DFT-r2SCAN predicts that HoAu2 in I4/mmm has a reflectivity for light of wavelength 450 nm of 39 %, a reflectivity for light of wavelength 550 nm of 59 %, a reflectivity for light of wavelength 633 nm of 55 % and a reflectivity for light of wavelength 650 nm of 55 %.
DFT-r2SCAN predicts that Ta3RhBe8 in P3m1 has a reflectivity for light of wavelength 450 nm of 53 %, a reflectivity for light of wavelength 550 nm of 55 %, a reflectivity for light of wavelength 633 nm of 57 % and a reflectivity for light of wavelength 650 nm of 59 %.
DFT-r2SCAN predicts that SrPt2ZnGa in I-4m2 has a reflectivity for light of wavelength 450 nm of 49 %, a reflectivity for light of wavelength 550 nm of 49 %, a reflectivity for light of wavelength 633 nm of 57 % and a reflectivity for light of wavelength 650 nm of 57 %.
DFT-r2SCAN gives ZrCrAl6 in P4/mmm a reflectivity for light of wavelength 450 nm of 56 %, a reflectivity for light of wavelength 550 nm of 51 %, a reflectivity for light of wavelength 633 nm of 52 % and a reflectivity for light of wavelength 650 nm of 52 %.
DFT-r2SCAN gives Zr4ZnSb in P4/mcc a reflectivity for light of wavelength 450 nm of 47 %, a reflectivity for light of wavelength 550 nm of 55 %, a reflectivity for light of wavelength 633 nm of 53 % and a reflectivity for light of wavelength 650 nm of 53 %.
DFT-r2SCAN predicts that Y6P5S in C2/m has a reflectivity for light of wavelength 450 nm of 33 %, a reflectivity for light of wavelength 550 nm of 33 %, a reflectivity for light of wavelength 633 nm of 33 % and a reflectivity for light of wavelength 650 nm of 33 %.
DFT-r2SCAN predicts that BaRhAl4Si2 in P4/mmm has a reflectivity for light of wavelength 450 nm of 49 %, a reflectivity for light of wavelength 550 nm of 50 %, a reflectivity for light of wavelength 633 nm of 51 % and a reflectivity for light of wavelength 650 nm of 50 %.
r²SCAN+rVV10 predicts that simple cubic Sb has a reflectivity for light of wavelength 450 nm of 93 %, a reflectivity for light of wavelength 550 nm of 93 %, a reflectivity for light of wavelength 633 nm of 93 % and a reflectivity for light of wavelength 650 nm of 93 %.
DFT-r2SCAN predicts that Ni5SiP in P4/mmm has a reflectivity for light of wavelength 450 nm of 53 %, a reflectivity for light of wavelength 550 nm of 59 %, a reflectivity for light of wavelength 633 nm of 61 % and a reflectivity for light of wavelength 650 nm of 62 %.
DFT-r2SCAN predicts that Pd2Pt4In2B in I4/mmm has a reflectivity for light of wavelength 450 nm of 56 %, a reflectivity for light of wavelength 550 nm of 61 %, a reflectivity for light of wavelength 633 nm of 65 % and a reflectivity for light of wavelength 650 nm of 65 %.
DFT-r2SCAN predicts that ErS2 in P4/nmm has a reflectivity for light of wavelength 450 nm of 14 %, a reflectivity for light of wavelength 550 nm of 47 %, a reflectivity for light of wavelength 633 nm of 62 % and a reflectivity for light of wavelength 650 nm of 63 %.
DFT-r2SCAN predicts that TiPd2Pt3 in Cmmm has a reflectivity for light of wavelength 450 nm of 66 %, a reflectivity for light of wavelength 550 nm of 66 %, a reflectivity for light of wavelength 633 nm of 65 % and a reflectivity for light of wavelength 650 nm of 64 %.
DFT-r2SCAN predicts that Sr2Pd3ZnSn4 in P-4m2 has a reflectivity for light of wavelength 450 nm of 45 %, a reflectivity for light of wavelength 550 nm of 58 %, a reflectivity for light of wavelength 633 nm of 61 % and a reflectivity for light of wavelength 650 nm of 62 %.
r²SCAN+rVV10 predicts that Ba6RhAu in C2/m has a reflectivity for light of wavelength 450 nm of 46 %, a reflectivity for light of wavelength 550 nm of 46 %, a reflectivity for light of wavelength 633 nm of 52 % and a reflectivity for light of wavelength 650 nm of 53 %.
DFT-r2SCAN gives La2Ru5Ga9 in I4/mmm a reflectivity for light of wavelength 450 nm of 45 %, a reflectivity for light of wavelength 550 nm of 47 %, a reflectivity for light of wavelength 633 nm of 50 % and a reflectivity for light of wavelength 650 nm of 50 %.
DFT-r2SCAN gives MgCu3Au4 in Pmma a reflectivity for light of wavelength 450 nm of 54 %, a reflectivity for light of wavelength 550 nm of 69 %, a reflectivity for light of wavelength 633 nm of 77 % and a reflectivity for light of wavelength 650 nm of 79 %.
DFT-r2SCAN predicts that Zn12InAl6 in R-3m has a reflectivity for light of wavelength 450 nm of 85 %, a reflectivity for light of wavelength 550 nm of 85 %, a reflectivity for light of wavelength 633 nm of 85 % and a reflectivity for light of wavelength 650 nm of 84 %.
DFT-r2SCAN gives Mo4ZnGeC2 in P-6m2 a reflectivity for light of wavelength 450 nm of 51 %, a reflectivity for light of wavelength 550 nm of 52 %, a reflectivity for light of wavelength 633 nm of 54 % and a reflectivity for light of wavelength 650 nm of 55 %.
DFT-r2SCAN gives KIn4 in I4/mmm a reflectivity for light of wavelength 450 nm of 55 %, a reflectivity for light of wavelength 550 nm of 64 %, a reflectivity for light of wavelength 633 nm of 60 % and a reflectivity for light of wavelength 650 nm of 60 %.
DFT-r2SCAN predicts that NiSi in Pmmn has a reflectivity for light of wavelength 450 nm of 47 %, a reflectivity for light of wavelength 550 nm of 50 %, a reflectivity for light of wavelength 633 nm of 54 % and a reflectivity for light of wavelength 650 nm of 54 %.
DFT-r2SCAN predicts that Sr2Ag3InGe4 in P-4m2 has a reflectivity for light of wavelength 450 nm of 48 %, a reflectivity for light of wavelength 550 nm of 47 %, a reflectivity for light of wavelength 633 nm of 45 % and a reflectivity for light of wavelength 650 nm of 46 %.
DFT-r2SCAN gives La2Ni4SnSb3 in P-4m2 a reflectivity for light of wavelength 450 nm of 39 %, a reflectivity for light of wavelength 550 nm of 46 %, a reflectivity for light of wavelength 633 nm of 48 % and a reflectivity for light of wavelength 650 nm of 49 %.
DFT-r2SCAN gives La3AgIn2 in P4/mmm a reflectivity for light of wavelength 450 nm of 54 %, a reflectivity for light of wavelength 550 nm of 60 %, a reflectivity for light of wavelength 633 nm of 60 % and a reflectivity for light of wavelength 650 nm of 60 %.
DFT-r2SCAN gives AgInSn3 in C2/m a reflectivity for light of wavelength 450 nm of 80 %, a reflectivity for light of wavelength 550 nm of 78 %, a reflectivity for light of wavelength 633 nm of 78 % and a reflectivity for light of wavelength 650 nm of 78 %.